First-principles data

Au8Sn3 (C2/m) was studied in DFT (LDA), where its density of states within about 0.4 eV of the Fermi level equals 0.328 states/eV per atom. Within DFT-r2SCAN, La5ZnPb3 (P63/mcm) ((0001) biaxial strain, ε = -0.8%) is found to have a density of states within about 0.4 eV of the Fermi level of 1.022 states/eV per atom, an energy relative to the unstrained cell of 1.489 meV/atom and a mean in-plane stress, positive in tension of -0.914 GPa. La6GeTe3S2 (C2/m) (+2.4% uniaxial strain along [010]) was studied in r2SCAN+SOC, where its density of states within about 0.4 eV of the Fermi level equals 0.471 states/eV per atom. VTeS (P2/m) (ferromagnetic) was studied in rVV10, where its density of states within about 0.4 eV of the Fermi level equals 0.690 states/eV per atom, its spin polarisation near the Fermi level equals 14.21 % and its largest spin moment on one atom equals 1.058 μB. Within DFT-PBEsol, MnNi2 (Pnma) (lattice fixed to that of MnPd2) is found to have a density of states within about 0.4 eV of the Fermi level of 1.412 states/eV per atom and a largest spin moment on one atom of 3.723 μB. YCrB4 (Cmmm) was studied in DFT-PBEsol, where its density of states within about 0.4 eV of the Fermi level equals 0.227 states/eV per atom. ZrMo6P4 (P-6m2) was studied in TASK, where its density of states within about 0.4 eV of the Fermi level equals 0.614 states/eV per atom. Within DFT (LDA), MoIr (Pmma) (lattice fixed to that of NbIr) is found to have a density of states within about 0.4 eV of the Fermi level of 0.743 states/eV per atom.